r2SCAN+rVV10 run on BaLaCuS3 (Pnma, No. 62), (012)-oriented surface finished: surface energy per unit area = 0.77 J/m^2